First-principles data

1. Na2MgF4 (#139), temperature: 300: self-consistent phonons (a learned potential corrected by r2SCAN, on DFT's structure as the potential relaxed it when warm) lowest static phonon frequency in the supercell at 300 K (SCPH, r2SCAN-corrected potential) -64 cm^-1, lowest cell-doubling ω_static (SCPH, 300 K, r2SCAN-corrected MLP) -64 cm^-1, static frequency of the lowest-lying zone-centre optic mode at 300 K by SCPH with an interatomic potential corrected to the r2SCAN level 87 cm^-1, SCPH static frequency of the lowest Γ-point optical mode (if polar) at 300 K with an r2SCAN-corrected MLIP 87 cm^-1, degree of anharmonicity at 300 K with zero-point vibrations included (SCPH, ML potential corrected to r2SCAN) 0.58, SCPH atomic volume at 300 K using an r2SCAN-corrected potential 12.67 Å^3/atom
2. Na2MgH4 (I4/mmm), temperature: 300: self-consistent phonons (a learned potential corrected by r2SCAN+rVV10, on DFT's structure as the potential relaxed it when warm) lowest static phonon frequency in the supercell at 300 K (SCPH, r2SCAN-corrected potential) -115 cm^-1, lowest cell-doubling ω_static (SCPH, 300 K, r2SCAN-corrected MLP) -111 cm^-1, static frequency of the lowest-lying zone-centre optic mode at 300 K by SCPH with an interatomic potential corrected to the r2SCAN level 112 cm^-1, degree of anharmonicity at 300 K with zero-point vibrations included (SCPH, ML potential corrected to r2SCAN) 0.39, SCPH atomic volume at 300 K using an r2SCAN-corrected potential 12.76 Å^3/atom, lowest temperature of dynamical stability from SCPH with an r2SCAN-corrected MLIP 860 K